Computed values

PtGe2O6 (P21/c), Cu(i) center; r²SCAN, against HSE06's band edges; depth of the donor charge transition level from the CBM 0.69 eV; depth of the deepest CTL from the closest band edge 1.62 eV; acceptor CTL w.r.t. VBM 2.97 eV